[r2SCAN] rhombohedral C2 Ta1 Ti3 in R3̄m, rhombohedral: Ti 3d orbital occupancy per atom = 2.8, EF-referenced center of mass of the occupied Ti 3d partial DOS = -2.17 eV, Ta 5d orbital occupancy per atom = 3.9, EF-referenced center of mass of the occupied Ta 5d partial DOS = -2.90 eV, C 2p orbital occupancy per atom = 3.3, EF-referenced center of mass of the occupied C 2p partial DOS = -4.03 eV
[r2SCAN] cubic Au2 Bi1 Pd1 in F4̄3m, cubic: Pd 4d orbital occupancy per atom = 9.4, EF-referenced center of mass of the occupied Pd 4d partial DOS = -2.68 eV, Au 5d orbital occupancy per atom = 9.7, EF-referenced center of mass of the occupied Au 5d partial DOS = -4.64 eV, Bi 6s orbital occupancy per atom = 1.9, EF-referenced center of mass of the occupied Bi 6s partial DOS = -11.23 eV
[r2SCAN] rhombohedral O6 Rh1 Y3 in R3̄, rhombohedral: Y 4d orbital occupancy per atom = 1.2, VBM-referenced center of mass of the occupied Y 4d partial DOS = -3.82 eV, Rh 4d orbital occupancy per atom = 7.3, VBM-referenced center of mass of the occupied Rh 4d partial DOS = -2.09 eV, O 2p orbital occupancy per atom = 4.9, VBM-referenced center of mass of the occupied O 2p partial DOS = -3.36 eV
[r²SCAN+rVV10] Na4GaBr5 in C2/m: Ga 4s orbital occupancy per atom = 1.9, VBM-referenced center of mass of the occupied Ga 4s partial DOS = -2.88 eV, Ga 4p orbital occupancy per atom = 1.0, Br 4p orbital occupancy per atom = 5.6, VBM-referenced center of mass of the occupied Br 4p partial DOS = -2.24 eV
[r2SCAN] monoclinic Ge2 Pt1 Rh1 in P2₁/m, monoclinic: Rh 4d orbital occupancy per atom = 8.4, EF-referenced center of mass of the occupied Rh 4d partial DOS = -3.06 eV, Pt 5d orbital occupancy per atom = 8.9, EF-referenced center of mass of the occupied Pt 5d partial DOS = -4.19 eV, Ge 4s orbital occupancy per atom = 1.4, EF-referenced center of mass of the occupied Ge 4s partial DOS = -9.31 eV
[r²SCAN+U] monoclinic As1 Na1 O5 Pu1 in C2/c, monoclinic: As 4p orbital occupancy per atom = 1.2, VBM-referenced center of mass of the occupied As 4p partial DOS = -5.89 eV, O 2p orbital occupancy per atom = 4.9, VBM-referenced center of mass of the occupied O 2p partial DOS = -3.39 eV
[r²SCAN+rVV10] Rb2MgZnBi2 in Ibam: Rb 4p orbital occupancy per atom = 6.0, VBM-referenced center of mass of the occupied Rb 4p partial DOS = -12.37 eV, Zn 3d orbital occupancy per atom = 10, VBM-referenced center of mass of the occupied Zn 3d partial DOS = -7.20 eV, Bi 6s orbital occupancy per atom = 1.8, VBM-referenced center of mass of the occupied Bi 6s partial DOS = -10.47 eV
[r2SCAN] E-type Eu₂Si₂O₇ in Pnma, orthorhombic: O 2p orbital occupancy per atom = 5.0, VBM-referenced center of mass of the occupied O 2p partial DOS = -2.74 eV
[r²SCAN+U] triclinic Mn1 O6 Sc2 V1 in P1, triclinic: Mn 3d orbital occupancy per atom = 5.1, VBM-referenced center of mass of the occupied Mn 3d partial DOS = -2.74 eV, Sc 3d orbital occupancy per atom = 1.2, VBM-referenced center of mass of the occupied Sc 3d partial DOS = -4.21 eV, V 3d orbital occupancy per atom = 2.9, VBM-referenced center of mass of the occupied V 3d partial DOS = -3.56 eV
[r²SCAN+U] Ra2UF8 in C2/m: U 6d orbital occupancy per atom = 1.1, VBM-referenced center of mass of the occupied U 6d partial DOS = -5.39 eV, U 5f orbital occupancy per atom = 2.6, VBM-referenced center of mass of the occupied U 5f partial DOS = -1.07 eV, F 2p orbital occupancy per atom = 5.6, VBM-referenced center of mass of the occupied F 2p partial DOS = -4.05 eV
[r2SCAN] monoclinic La3 Ni1 Pd2 in P2₁/m, monoclinic: La 5d orbital occupancy per atom = 2.2, EF-referenced center of mass of the occupied La 5d partial DOS = -2.03 eV, La 4f orbital occupancy per atom = 0.2, EF-referenced center of mass of the occupied La 4f partial DOS = -1.96 eV, Ni 3d orbital occupancy per atom = 8.9, EF-referenced center of mass of the occupied Ni 3d partial DOS = -1.63 eV
[r2SCAN] tetragonal C2 Si2 U3 in I4/mmm, tetragonal: U 6d orbital occupancy per atom = 2.6, EF-referenced center of mass of the occupied U 6d partial DOS = -3.51 eV, U 5f orbital occupancy per atom = 2.9, EF-referenced center of mass of the occupied U 5f partial DOS = -0.93 eV, Si 3p orbital occupancy per atom = 2.3, EF-referenced center of mass of the occupied Si 3p partial DOS = -3.14 eV
[r2SCAN] monoclinic Al1 La1 Ni3 Zn1 in P2/m, monoclinic: Zn 3d orbital occupancy per atom = 9.9, EF-referenced center of mass of the occupied Zn 3d partial DOS = -7.50 eV, Al 3p orbital occupancy per atom = 2.6, EF-referenced center of mass of the occupied Al 3p partial DOS = -3.39 eV
[r²SCAN+rVV10] CsH in Cmcm: Cs 5p orbital occupancy per atom = 6.0, VBM-referenced center of mass of the occupied Cs 5p partial DOS = -8.47 eV, H 1s orbital occupancy per atom = 1.6, VBM-referenced center of mass of the occupied H 1s partial DOS = -0.61 eV
[r²SCAN+rVV10] trigonal Br3 Fr2 Rb1 in P3̄m1, trigonal: Rb 4p orbital occupancy per atom = 6.0, VBM-referenced center of mass of the occupied Rb 4p partial DOS = -8.72 eV, Br 4p orbital occupancy per atom = 5.8, VBM-referenced center of mass of the occupied Br 4p partial DOS = -0.30 eV
[r2SCAN] cubic Co4 Mn3 Ti1 in Im3̄m, cubic: Ti 3d orbital occupancy per atom = 3.0, EF-referenced center of mass of the occupied Ti 3d partial DOS = -2.45 eV, Mn 3d orbital occupancy per atom = 5.7, EF-referenced center of mass of the occupied Mn 3d partial DOS = -2.17 eV, Co 3d orbital occupancy per atom = 7.9, EF-referenced center of mass of the occupied Co 3d partial DOS = -1.94 eV
[r²SCAN+rVV10] rhombohedral As2 Pa1 Rb1 in R3̄m, rhombohedral: Rb 4p orbital occupancy per atom = 6.0, VBM-referenced center of mass of the occupied Rb 4p partial DOS = -11.08 eV, Pa 6d orbital occupancy per atom = 2.9, Pa 5f orbital occupancy per atom = 1.6, VBM-referenced center of mass of the occupied Pa 5f partial DOS = -0.50 eV, As 4s orbital occupancy per atom = 1.5
[r2SCAN] tetragonal Ru2 Sc1 Sn1 in P4/mmm, tetragonal: Sn 5p orbital occupancy per atom = 2.7, EF-referenced center of mass of the occupied Sn 5p partial DOS = -3.63 eV
[r2SCAN] tetragonal K2 O7 Ra1 Ta2 in I4/mmm, tetragonal: K 3p orbital occupancy per atom = 6.0, VBM-referenced center of mass of the occupied K 3p partial DOS = -11.96 eV, Ta 5d orbital occupancy per atom = 2.4, VBM-referenced center of mass of the occupied Ta 5d partial DOS = -3.54 eV, O 2p orbital occupancy per atom = 5.0, VBM-referenced center of mass of the occupied O 2p partial DOS = -2.18 eV
[r2SCAN] NaGa(SeO3)2 in Pnma: Ga 4s orbital occupancy per atom = 0.5, VBM-referenced center of mass of the occupied Ga 4s partial DOS = -6.91 eV, Ga 4p orbital occupancy per atom = 0.8, VBM-referenced center of mass of the occupied Ga 4p partial DOS = -4.82 eV, Se 4p orbital occupancy per atom = 2.1, VBM-referenced center of mass of the occupied Se 4p partial DOS = -4.87 eV
[r²SCAN+rVV10] Ba6RhN2I3 in C2/m: Ba 5p orbital occupancy per atom = 6.0, VBM-referenced center of mass of the occupied Ba 5p partial DOS = -12.63 eV, Rh 4d orbital occupancy per atom = 9.1, VBM-referenced center of mass of the occupied Rh 4d partial DOS = -0.72 eV, N 2p orbital occupancy per atom = 4.7, VBM-referenced center of mass of the occupied N 2p partial DOS = -0.42 eV
[r2SCAN] hexagonal Ge1 N2 Ti3 in P6₃/mmc, hexagonal: N 2p orbital occupancy per atom = 4.2, EF-referenced center of mass of the occupied N 2p partial DOS = -5.61 eV
[r2SCAN] tetragonal Al2 Pd1 V1 in P4/mmm, tetragonal: V 3d orbital occupancy per atom = 4.0, EF-referenced center of mass of the occupied V 3d partial DOS = -1.71 eV, Pd 4d orbital occupancy per atom = 9.3, EF-referenced center of mass of the occupied Pd 4d partial DOS = -4.12 eV, Al 3p orbital occupancy per atom = 2.3, EF-referenced center of mass of the occupied Al 3p partial DOS = -3.85 eV
[r²SCAN+rVV10] monoclinic C₁₀H₈N₁₂O₂Zn₂ in C2/c, monoclinic: N 2p orbital occupancy per atom = 3.6, VBM-referenced center of mass of the occupied N 2p partial DOS = -5.19 eV, H 1s orbital occupancy per atom = 0.6, VBM-referenced center of mass of the occupied H 1s partial DOS = -6.97 eV
[r2SCAN] tetragonal Ag2 Au2 La1 in I4/mmm, tetragonal: La 5d orbital occupancy per atom = 2.2, EF-referenced center of mass of the occupied La 5d partial DOS = -2.75 eV, La 4f orbital occupancy per atom = 0.2, EF-referenced center of mass of the occupied La 4f partial DOS = -2.68 eV, Ag 4d orbital occupancy per atom = 9.9, EF-referenced center of mass of the occupied Ag 4d partial DOS = -4.60 eV
[r2SCAN] cubic Ga3 Ru1 Tb1 in Pm3̄m, cubic: Ga 4p orbital occupancy per atom = 2.0, EF-referenced center of mass of the occupied Ga 4p partial DOS = -3.18 eV
[r2SCAN] orthorhombic Ga1 Ge1 Zr1 in Cmcm, orthorhombic: Zr 4d orbital occupancy per atom = 3.2, EF-referenced center of mass of the occupied Zr 4d partial DOS = -2.24 eV, Ga 4s orbital occupancy per atom = 1.1, EF-referenced center of mass of the occupied Ga 4s partial DOS = -6.05 eV, Ga 4p orbital occupancy per atom = 2.1, EF-referenced center of mass of the occupied Ga 4p partial DOS = -3.05 eV
[r2SCAN] rhombohedral Fe1 Pt2 Sn4 in R3̄m, rhombohedral: Sn 5p orbital occupancy per atom = 2.6, EF-referenced center of mass of the occupied Sn 5p partial DOS = -3.67 eV
[r2SCAN] monoclinic Ba2 Ca4 Sr5 in C2/m, monoclinic: Ba 5p orbital occupancy per atom = 6.0, EF-referenced center of mass of the occupied Ba 5p partial DOS = -14.54 eV
[r²SCAN+rVV10] monoclinic C₁₃H₉N₃O in Cc, monoclinic: N 2p orbital occupancy per atom = 3.3, VBM-referenced center of mass of the occupied N 2p partial DOS = -4.13 eV
[r2SCAN] cubic Cu1 In1 Mg1 Pd1 in F4̄3m, cubic: Pd 4d orbital occupancy per atom = 9.5, EF-referenced center of mass of the occupied Pd 4d partial DOS = -3.34 eV, Cu 3d orbital occupancy per atom = 9.8, EF-referenced center of mass of the occupied Cu 3d partial DOS = -3.21 eV, In 5s orbital occupancy per atom = 1.3, EF-referenced center of mass of the occupied In 5s partial DOS = -6.38 eV
[r2SCAN] orthorhombic Ge2 Hf3 Pd4 Si2 in Immm, orthorhombic: Ge 4p orbital occupancy per atom = 3.0, EF-referenced center of mass of the occupied Ge 4p partial DOS = -3.87 eV, Si 3p orbital occupancy per atom = 3.0, EF-referenced center of mass of the occupied Si 3p partial DOS = -4.25 eV